First-principles data

Within r²SCAN, ZnIrCa3 (space group P21/c, monoclinic) is found to have a mean Bader charge on calcium atoms of 1.24 e, a mean Bader charge on iridium atoms of -2.59 e and a mean Bader charge on zinc atoms of -1.13 e.
Al2GaBa2 (space group C2/m, monoclinic) was studied in r²SCAN, where its imaginary part of the interband dielectric function at 0.5 eV equals 36, its imaginary part of the interband dielectric function at 0.75 eV equals 26, its imaginary part of the interband dielectric function at 1 eV equals 19, its imaginary part of the interband dielectric function at 1.25 eV equals 19, its imaginary part of the interband dielectric function at 1.5 eV equals 16 and its imaginary part of the interband dielectric function at 2 eV equals 12.
Within r²SCAN, Al3RhY2 (space group R-3m, rhombohedral) is found to have an imaginary part of the interband dielectric function at 0.5 eV of 61, an imaginary part of the interband dielectric function at 0.75 eV of 57, an imaginary part of the interband dielectric function at 1 eV of 46, an imaginary part of the interband dielectric function at 1.25 eV of 30, an imaginary part of the interband dielectric function at 1.5 eV of 25 and an imaginary part of the interband dielectric function at 2 eV of 14.
UHo3Tl3S8 (space group R-3m, rhombohedral) was studied in HSE06 (remark: 4f levels left out), where its computed minimum direct band gap equals 2.38 eV.
Ra2GeF8 (space group C2/m, monoclinic) was studied in r²SCAN shifted to the HSE06 gap, where its long-wavelength refractive index equals 1.51, its high-frequency dielectric constant ε∞ equals 2.29, its n at 589 nm equals 1.52, its optical anisotropy Δn in the long-wavelength limit equals 0.007, its birefringence Δn at 589 nm equals 0.008 and its Abbe number Vd equals 100.
SnPa2CoO8 (space group Cmmm, orthorhombic) was studied in r²SCAN+U shifted to the HSE06 gap, where its threshold energy for direct absorption of 1 per micrometer equals 4.43 eV, its computed energy difference ΔE (absorption onset minus band gap) equals 0.21 eV, its threshold energy for direct absorption of 10 per micrometer equals 4.96 eV, its α_dir(589 nm) equals 0.00 per μm and its η_max of an ideal 0.5 μm thick solar cell (direct transitions only) equals 0.0 %.
Within HSE06, LiAc(CO3)2 (space group C2/c) is found to have a computed energy band gap of 7.19 eV.
Within r²SCAN, Ga9Hf2Y (space group P4/mmm, tetragonal) is found to have a dNN(Ga–Ga) of 2.85 Å, a shortest Hf–Ga bond length of 2.86 Å and a shortest Y–Ga bond length of 2.92 Å.
Within r²SCAN, Fe9Sc2La (space group R-3m, rhombohedral) is found to have a La atomic magnetic moment μ(La) of -0.31 Bohr magnetons and a Sc atomic magnetic moment μ(Sc) of -0.70 Bohr magnetons.
Within r²SCAN+rVV10, BaAgTl2Br5 (space group Cmc21, orthorhombic) is found to have an average atomic basin volume of thallium from Bader analysis of 30.8 Å3, an average atomic basin volume of silver from Bader analysis of 22.2 Å3, an average atomic basin volume of barium from Bader analysis of 26.7 Å3 and an average atomic basin volume of bromine from Bader analysis of 35.3 Å3.
Ni3Y2P (space group Fmmm, orthorhombic) was studied in r²SCAN, where its Y 4d contribution to N(EF) in states per eV per Y atom equals 0.42, its Ni 3d contribution to N(EF) in states per eV per Ni atom equals 0.40 and its P 3p contribution to N(EF) in states per eV per P atom equals 0.26.
C12H24CuN10O8 (space group P-1, triclinic) was studied in r²SCAN+rVV10, where its conduction-band effective mass equals 38.00 mₑ.
C7H6INO4S (space group P21/c, monoclinic) was studied in r²SCAN+rVV10, where its carbon 2p occupation number per atom equals 2.7, its normalized first moment of the occupied C 2p projected density of states about the VBM equals -4.66 eV, its hydrogen 1s occupation number per atom equals 0.6, its normalized first moment of the occupied H 1s projected density of states about the VBM equals -5.98 eV, its oxygen 2p occupation number per atom equals 4.8 and its normalized first moment of the occupied O 2p projected density of states about the VBM equals -3.86 eV.
Within r²SCAN, RbCr(SeO4)2 (space group P-3) is found to have a ΔE to next VB (same spin) of 0.18 eV.
Within r²SCAN, SnAu2AgBa (space group I-4m2, tetragonal) is found to have a modulus of elasticity in shear of 14.2 GPa, an E of 39.7 GPa, a Poisson ratio (ν) of 0.40, a mass density of 9.96 g/cm3, a hydrostatic bulk modulus of 67.2 GPa and an A^U of 0.70.
NpOF4 (space group I4/m, tetragonal) was studied in r²SCAN+rVV10 shifted to the HSE06 gap, where its refractive index perpendicular to the c axis at 589 nm equals 1.80 and its c-axis refractive index at 589 nm equals 2.16.